tetragonal La4PbSb2 (space group I-42d) by PBE => atomic volume 33.4 A^3/atom
SiF4, sheet by PBE (remark: without LO-TO splitting) => highest Γ-point phonon frequency 1077 cm^-1
WTiV2O8 (space group C2/m), +3% uniaxial strain along [100] by PBE => maximum first-shell V–neighbour separation r_max 2.029 angstrom, mean transverse strain ε_trans -1.120 %
HfZrSe2Te2, atomically thin sheet, +6% uniaxial strain along the shortest lattice vector, other dimensions fixed by PET-MAD-S 1.6 (machine-learned potential) => E_strained − E_unstrained 25.18 meV/atom, in-plane uniaxial stress (+ tensile, − compressive) 2.892 N/m
orthorhombic CdHg2Zn2S5 (space group Imm2), +1.5% biaxial strain parallel to (010), zero out-of-plane strain by r2SCAN => conduction-band effective mass 0.12 m_0
trigonal MgZn3Se4 (space group P3m1), under biaxial strain of +3% in the (0001) plane by HSE06 => computed lowest direct bandgap 2.191 eV
RuCo5 (space group P-3m1) by LDA => magnetization M 1.26 μ_B/atom
orthorhombic HfNiGe2 (space group Pmc21), under biaxial strain of +1.5% in the (001) plane by LDA => average DOS within approximately ±0.2 eV of the Fermi level 0.569 states/eV per atom
monoclinic In2Al2GaP5 (space group C2) by PBE => atomic volume 23.2 A^3/atom
orthorhombic GeSiO4 (space group Cmmm), uniaxial [100] strain of -1.6% by PBEsol => computed lowest direct bandgap 3.126 eV
trigonal CdZnTe2 (space group P3m1), under biaxial strain of +0.8% in the (0001) plane by PBEsol => atomic volume 31.1 A^3/atom
orthorhombic CuGaSn2O6 (space group Pmm2) by MACE-MPA-0 (machine-learned potential) => lowest zone-centre optic mode frequency (negative when imaginary) -154.7 cm^-1